Simulation summary

compound & case & method & remark & result \\
\hline
anatase TiO$_{2}$ co-doped with 1 V on Ti and 1 N on O sites per 16 formula units & lowest-energy configuration found, zero stress, SG Pm, ideal anatase axes a ≤ b, single-domain, 0 K, strain held fixed & r2SCAN+rVV10 with PBEsol's Born charges and ε∞ & this method missed its lab check & effective dielectric constant along the b axis over a ±1 MV/cm field range 54.9; polarization change ΔP along b under a field of 1 MV/cm applied in the stiffer sense 4.76 μC/cm²; energy-storage density W at E = 1 MV/cm (E ∥ b, stiffer polarity) 2.36 J/cm³; induced polarization along b at 1 MV/cm for the field polarity with the larger response 4.79 μC/cm²; b-axis energy storage density (ESD) at 1 MV/cm in the softer sense 2.39 J/cm³ \\
CaO:Be (rock salt, 4 Be_Ca in 16 f.u.) & constant-strain, single-domain values at 0 K for one stress-free quasirandom P1 structure, pseudocubic axes ordered a ≤ b ≤ c & DFT (LDA) & not checked against measurements & effective dielectric constant along the b axis over a ±1 MV/cm field range 11.5; field-induced polarization along b at 1 MV/cm 0.93 μC/cm²; volumetric capacitive energy density at 1 MV cm⁻¹ along b 0.46 J/cm³ \\